Calculated properties

| formula | space group | method | result |
|---|---|---|---|
| NaMo2P4H | No. 11 | r2SCAN+rVV10 | frequency of the softest optical mode at the Brillouin-zone center 69 cm-1; highest Γ-point phonon frequency including LO–TO splitting 2079 cm-1 |
| RbBaBr3 | R3c | r2SCAN+rVV10 | frequency of the softest optical mode at the Brillouin-zone center 37 cm-1; highest Γ-point phonon frequency including LO–TO splitting 162 cm-1; average polar-mode frequency ⟨ω⟩ 79 cm-1 |
| LaLuAg2Te4 (lanthanum lutetium silver telluride) | No. 35 | r2SCAN+rVV10 | frequency of the softest optical mode at the Brillouin-zone center 37 cm-1; highest phonon frequency 178 cm-1 |
| BeAlF5 (beryllium aluminum fluoride) | No. 9 | r2SCAN+rVV10 | frequency of the softest optical mode at the Brillouin-zone center 108 cm-1; highest Γ-point phonon frequency including LO–TO splitting 971 cm-1 |
| KNaTeS2 | No. 36 | r2SCAN+rVV10 | frequency of the softest optical mode at the Brillouin-zone center 65 cm-1; highest Γ-point phonon frequency including LO–TO splitting 340 cm-1; average polar-mode frequency ⟨ω⟩ 117 cm-1 |
| lithium triborate (LiB3O5) | No. 122 | r2SCAN+rVV10 | frequency of the softest optical mode at the Brillouin-zone center 87 cm-1; highest Γ-point phonon frequency including LO–TO splitting 1501 cm-1 |
| As2TeS2 | P21/c | r2SCAN+rVV10 | frequency of the softest optical mode at the Brillouin-zone center 21 cm-1; highest Γ-point phonon frequency including LO–TO splitting 374 cm-1 |
| strontium hexaborate (SrB6O10) | No. 144 | r2SCAN+rVV10 | frequency of the softest optical mode at the Brillouin-zone center 46 cm-1; highest Γ-point phonon frequency including LO–TO splitting 1510 cm-1 |
| antimony telluroiodide (SbTeI) | No. 156 | r2SCAN+rVV10 | frequency of the softest optical mode at the Brillouin-zone center 65 cm-1; highest Γ-point phonon frequency including LO–TO splitting 184 cm-1; average polar-mode frequency ⟨ω⟩ 71 cm-1 |
| AgScS2 (silver scandium sulfide) | No. 227 | r2SCAN+rVV10 | frequency of the softest optical mode at the Brillouin-zone center 16 cm-1; highest Γ-point phonon frequency including LO–TO splitting 354 cm-1 |
| LiYP2S6 | No. 163 | r2SCAN+D4 | frequency of the softest optical mode at the Brillouin-zone center 26 cm-1; highest Γ-point phonon frequency including LO–TO splitting 609 cm-1; smallest principal static dielectric constant 4.54 |
| KMgAlF6 (potassium magnesium aluminum fluoride) | No. 74 | r2SCAN+rVV10 | frequency of the softest optical mode at the Brillouin-zone center -45 cm-1; highest Γ-point phonon frequency including LO–TO splitting 727 cm-1 |
| NaSnP (sodium tin phosphide) | No. 186 | r2SCAN+rVV10 | frequency of the softest optical mode at the Brillouin-zone center -11 cm-1; highest Γ-point phonon frequency including LO–TO splitting 328 cm-1 |
| AgCuSb2S4 | Pmn21 | r2SCAN+rVV10 | frequency of the softest optical mode at the Brillouin-zone center 21 cm-1; highest Γ-point phonon frequency including LO–TO splitting 350 cm-1; lowest IR-active phonon frequency 37 cm-1; birefringence in the static limit 2.66 |
| LaBr3(ClO2)2 | No. 10 | r2SCAN+rVV10 | frequency of the softest optical mode at the Brillouin-zone center -55 cm-1; highest Γ-point phonon frequency including LO–TO splitting 834 cm-1 |
| Na2PdS2 | Immm | r2SCAN+rVV10 | frequency of the softest optical mode at the Brillouin-zone center 106 cm-1; highest Γ-point phonon frequency including LO–TO splitting 350 cm-1 |